DFT results

* Sc$_{4}$HfAl$_{2}$ (10$\bar{1}$1) (space group R$\bar{3}$m, No. 166), 4.1 Å film: HSE theoretical energy band gap 0.0 eV
* YTiSi$_{2}$O$_{7}$ (space group C2, No. 5), H atom occupying an O lattice site (H$_\text{O}$) (site 2 of 4), 14.3% H: GW (G₀W₀@r²SCAN) theoretical largest energy gap near the Fermi level 3.960 eV, theoretical HOMO-LUMO energy gap ΔE$_{HL}$ 2.318 eV
* PuB$_{12}$ (001) (space group Fm$\bar{3}$m, No. 225), 11.1 Å film: HSE (remark: doubtful: it includes the strain energy of another functional's geometry) γ$_{surf}$ 4.2 J/m²
* TaIr (space group Pmma, No. 51), Mo atom occupying a Ta lattice site (Mo$_\text{Ta}$) (site 2 of 2), 1 in 12: PBEsol+DMFT largest persistent d-electron local moment in the paramagnet 0.095 Bohr magnetons, maximum short-time (τ = 0) d-shell moment 1.750 Bohr magnetons
* Cd$_{3}$ZnS$_{2}$Se$_{2}$ (010) (space group Amm2, No. 38), 10.5 Å film: HSE theoretical minimum direct band gap 2.035 eV
* Ta$_{5}$MoIr$_{6}$ (space group Cm, No. 8), close pair: r²SCAN+SOC DOS within ~0.4 eV of E$_{F}$ 0.701 states/eV per atom
* CsVMo$_{2}$O$_{8}$, (10$\bar{1}$0) surface slab, about 15 Å thick, with Cr for the outermost Mo: HSE max. atomic spin moment m$_{s}$ 1.528 Bohr magnetons
* ZrSn2SSe5 (space group Cm), sheet, 2 layers: HSE06+D3 (remark: doubtful) ionization potential 6.5 eV